First-principles data

MoCrC (P3m1), (11-20) surface, 5.9 Å film / HSE06 (remark: doubtful) / E_vac − E_F: 4.1 eV
LaZnIn (P63mc) / optB88-vdW / density of states N(E) averaged over approximately E_F ± 0.4 eV: 0.367 states/eV per atom
Cs2HgClBr3 (Immm), neutral Cs vacancy, 35-atom cell / optPBE-vdW / calculated largest eigenvalue gap in the neighborhood of the Fermi level: 1.400 eV / calculated HOMO-LUMO gap: 0.000 eV
ZrRhCuSi2 (I-4m2) / PET-MAD-S 1.6 (machine-learned potential) / min. optical phonon freq. at Γ (imag. as negative): 137.0 cm-1
CoPtCu (P4mm) / PBEsol (remark: without LO-TO splitting) / highest optical phonon frequency at Γ: 272 cm-1
MgAu6Zn5 (C2/m), neutral Zn vacancy (site 1 of 3), 24-atom cell, from the pure elements / PET-OMat-S (machine-learned potential) / formation enthalpy: 0.5 eV
TiPd2 (I4/mmm), Cd substituting for Ti, 11.1% Cd / PBEsol / density of states N(E) averaged over approximately E_F ± 0.4 eV: 0.629 states/eV per atom
MgIr2In(110) (Fm-3m), 4.5 Å film / r2SCAN / average nearest-neighbor distance ⟨d_NN⟩: 2.642 Å / distance between the top and bottom atomic planes of the slab: 3.190 Å / minimum interatomic distance: 2.583 Å
HoAu2 (I4/mmm), (001) surface, 4.5 Å film / PBEsol / distance between the top and bottom atomic planes of the slab: 3.063 Å
V2Pd5 (C2/c) / PBEsol / formation energy: -0.2 eV atom⁻¹
TaGe2 (P3212), Pb substituting for Ge, 1 in 18 / HSE06 (remark: doubtful: the average over energy may be far from the value at the Fermi level itself, and can even change the other way) / density of states N(E) averaged over approximately E_F ± 0.4 eV: 0.267 states/eV per atom
CaCuSi2 (Cmcm) / r2SCAN / density of states N(E) averaged over approximately E_F ± 0.4 eV: 0.262 states/eV per atom
RhNi3Pt (Cm) / PBEsol / mean atomic volume: 12 Å³/atom
HfTa2Nb2C5 (C2/m), N substituting for C (next to 1 Hf, 2 Nb and 3 Ta), 1 in 15 / HSE06 / density of states N(E) averaged over approximately E_F ± 0.4 eV: 0.245 states/eV per atom
PdAuNiSn2 (P3m1), Pb substituting for Sn (next to 3 Ni and 3 Pd), 1 in 12 / PBEsol / energy of substitution: 0.9 eV
V2Co3Ni (C2) / MACE-MPA-0 (machine-learned potential) / mean atomic volume: 11 Å³/atom
SrIrGaO6 (P312), Pb substituting for Ga, 1 in 6 / r2SCAN / length of lattice vector a: 5.202 Å / unit-cell edge length c: 5.327 Å / mean dopant–neighbour distance over the 6 closest atoms: 2.182 Å / change in cell volume per atom: 1.672 %
MnAuZn2 (I-4m2), (100) surface, 8.0 Å film / r2SCAN / density of states N(E) averaged over approximately E_F ± 0.2 eV: 0.408 states/eV per atom / spin polarisation in the vicinity of the Fermi level: -21.69 % / maximum local spin moment: 4.364 μ_B
YNi5B2 (Immm), neutral vacant Y site, 32-atom cell / HSE06 / density of states N(E) averaged over approximately E_F ± 0.4 eV: 0.331 states/eV per atom
LaPd (P21/m) / MACE-MPA-0 (machine-learned potential) / Hill-averaged shear modulus G_H: 16.24 GPa / modulus of elasticity (Hill average): 44.73 GPa / isotropic Poisson ratio (VRH): 0.377 / isotropic aggregate V_P: 3.239 km/s / speed of sound (shear waves, polycrystal): 1.440 km/s / Debye temperature Θ_D from the average sound velocity: 163.3 K
Nb3V4Sn2 (P-3m1) / PET-MAD-S 1.6 (machine-learned potential) / bulk modulus K: 142 GPa
Ti5In (Amm2) / PBEsol / bulk modulus K: 116 GPa
monoclinic Cu2SiS3, B substituting for Si, 1 in 6 / r²SCAN+SOC (remark: doubtful: it includes the strain energy of another functional's geometry) / energy of substitution: 0.9 eV
Sr2MnReSi2 (P-4m2) / HISS / calculated band gap: 0.0 eV
Ni2Ge3O8(110) (C2/m), 14.6 Å film / HSE06 / magnetic moment per atom: 0.3 μB per atom
Y4SnPTe2 (P2/m), Se substituting for Te (site 1 of 2), 1 in 8 / r2SCAN / density of states N(E) averaged over approximately E_F ± 0.4 eV: 0.288 states/eV per atom
CaZr3N4 (P63/mmc), neutral vacant N site (next to 6 Zr), 48-atom cell, from the pure elements / PET-OMat-S (machine-learned potential) / formation enthalpy: 3.6 eV
AlNbO4 (P21212) / SevenNet-l3i5 (machine-learned potential) / formation energy: -2.7 eV atom⁻¹
Rh8Pt, (110) film, about 11 Å thick ({100} on the underlying cubic axes) / LDA (VWN) / calculated band gap: 0.0 eV
BaV2CoO8 (P-3), (11-20) surface, 7.7 Å film / r2SCAN (remark: doubtful: the cells may be in different spin or electronic states, so their differences needn't come from the stated change) / surface formation energy: 0.3 J/m^2
MnFePdNi (Cm), neutral vacant Pd site, 32-atom cell / r2SCAN (remark: doubtful) / density of states N(E) averaged over approximately E_F ± 0.4 eV: 0.926 states/eV per atom / spin polarisation in the vicinity of the Fermi level: -1.89 % / cell spin magnetic moment: 0.420 μ_B / maximum local spin moment: 3.877 μ_B
Ta2NbP3(10-10) (R32), 8.2 Å film / r²SCAN+SOC / calculated band gap: 0.0 eV